First-principles data

Within LDA (VWN), cubic KHgBr$_3$ (space group Pm-3m, #221) (on the lattice of TlHgBr3) is found to have a D(E) averaged from about 0.2 eV below to about 0.2 eV above E$_F$ of 0.181 states/eV per atom.
Within r2SCAN, ZrHf2N (space group P4/nmm) (remark: without LO-TO splitting) is found to have a highest-frequency Γ mode without LO–TO splitting of 497 cm-1.
SrBaSe2O8 (space group P-3m1) was studied in LMBJ (remark: doubtful), where its hole effective mass (harmonic mean over directions) equals 4.517 m0.
Within PET-OMat-S (machine-learned potential), trigonal MgLaNi$_2$Sb$_2$ (space group P-3m1, #164) is found to have a single-crystal elastic constant C44 of 35.23 GPa, a Hill-averaged Poisson ratio of 0.301, a polycrystalline P-wave velocity of 4.393 km/s, a transverse sound velocity v$_t$ of the polycrystalline aggregate of 2.343 km/s and a Debye characteristic temperature from elastic data of 285.5 K.